Simulation summary

Compound  Symmetry  System  Functional  Result
(010) Bi2Rh surface  P21/c  13.6 Å thick film  r2SCAN+SOC  density of states within about 0.2 eV of the Fermi level 0.467 states/eV per atom
YSc3Al2N6  C2/m  -  optB86b-vdW  calculated widest gap near the Fermi level 0.368 eV; calculated gap between filled and empty levels 0.368 eV
FeIr3Ru  C2/m  -  r2SCAN meta-GGA  magnetic moment 0.57 μB per atom
MnNi6Sn  Fm-3m  -  GGA-PBEsol  formation energy -0.12 eV per atom
CdS3Se2Zn4  I-4m2  -  r2SCAN meta-GGA  formation energy -0.88 eV per atom
DyCuSn  P63mc  -  v2-sregTM  density of states within about 0.2 eV of the Fermi level 1.644 states/eV per atom; spin polarisation near the Fermi level -90.33 %; largest spin moment on one atom 4.745 μB
(001) Ca2MgO3 surface  Immm  4.9 Å thick film  GGA-PBEsol  surface energy 1.63 J/m²
YBr3  R-3  sheet, 4 layers  HISS  electron affinity 3.03 eV
(010) OTi6 surface  Cmmm  12.2 Å thick film  r2SCAN meta-GGA  surface energy 2.72 J/m²
BaAgGa3  I4mm  -  SCAN+rVV10  density of states within about 0.4 eV of the Fermi level 0.417 states/eV per atom
ordered Sn0.5Si3.5C  Cm  -  GGA-PBEsol  volume 17.2 Å³ per atom
ordered Zr1.5Ti1.5Au  Pmm2  -  HISS  density of states within about 0.4 eV of the Fermi level 0.591 states/eV per atom